HSE06 gives monoclinic Hg4 S2 Se4 Sn1 Zn1 (space group Cm) an average nearest-neighbor distance at the 4-coordinate Sn site of 2.805 Å.
r²SCAN+D3(BJ) gives monoclinic F4 Sn1 (space group C2/c) an average nearest-neighbor distance at the 4-coordinate Sn site of 2.015 Å.
r²SCAN gives monoclinic As3 Ge2 P1 Sn2 (space group C2) an average nearest-neighbor distance at the 4-coordinate Sn site of 2.851 Å.
r²SCAN gives Zr4Co4AlSn (space group C2/m) an average nearest-neighbor distance at the 4-coordinate Sn site of 2.586 Å.
r²SCAN gives monoclinic Si5 Sn7 (space group Pm) an average nearest-neighbor distance at the 4-coordinate Sn site of 2.733 Å.